Simulation summary

Crystal	Space group	Method	Volume [A^3/atom]
LaAl intermetallic	No. 221	r2SCAN	27.7